Calculations on a 2D sheet of ordered ScCI₀.₅Br₀.₅ (on the lattice of Y2C2IBr) with PBEsol yield a near-Fermi-level density of states (DOS, window half-width ≈ 0.2 eV) of 0.383 states/eV per atom. With PW91, we obtain for WTiO₄ in Cmmm (+1% uniaxial strain along [001]) a near-Fermi-level density of states (DOS, window half-width ≈ 0.2 eV) of 0.608 states/eV per atom. Calculations on MnCoPdNi in Pmmm (-1% biaxial strain in the (100) plane) with r2SCAN yield a near-Fermi-level density of states (DOS, window half-width ≈ 0.2 eV) of 0.514 states/eV per atom, an average Fermi velocity of 4.779 10⁵ m/s, a near-E_F spin polarization of -45.90 % and a highest spin magnetic moment among all atomic sites of 3.773 Bohr magnetons. With LDA, we obtain for WC-type niobium nitride (+2.25% biaxial strain in the (0001) plane, other dimensions held) a near-Fermi-level density of states (DOS, window half-width ≈ 0.2 eV) of 0.137 states/eV per atom, an E_strain of 27.25 meV atom⁻¹ and a mean in-plane normal stress in the tension-positive convention of 17.37 GPa. Calculations on Si₂Bi₂O in I4/mmm with PBE yield a near-Fermi-level density of states (DOS, window half-width ≈ 0.2 eV) of 0.360 states/eV per atom. With LDA (VWN), we obtain for TaVCSi in R3m a near-Fermi-level density of states (DOS, window half-width ≈ 0.2 eV) of 0.904 states/eV per atom and an average Fermi velocity of 3.481 10⁵ m/s. Calculations on PdPtSbP in P3m1 with revTPSS yield a near-Fermi-level density of states (DOS, window half-width ≈ 0.2 eV) of 0.472 states/eV per atom and an average Fermi velocity of 6.071 10⁵ m/s. With MS2, we obtain for WTaNbC₃ in P3m1 a near-Fermi-level density of states (DOS, window half-width ≈ 0.2 eV) of 0.379 states/eV per atom.